Calculated properties

| compound | space group | case | theory | IP [eV] |
|---|---|---|---|---|
| SnBiSbTe4 | P21/m | sheet, 2 layers | rev-vdW-DF2 | 4.98 |